Al1 In1 Li2 Te4 (I-4) was studied in HSEsol, where its magnetic moment equals 0.00 μB/atom.

Pt1 V1 (Pm-3m) was studied in DFT (PBE), where its magnetic moment equals 1.11 μB/atom.

Within DFT (r2SCAN), Al1 Cu4 Li2 Si1 (P4/mmm) is found to have a magnetic moment of 0.00 μB/atom.

Y(OH)Se·2H2O (Amm2) was studied in r²SCAN+rVV10, where its magnetic moment equals 0.00 μB/atom.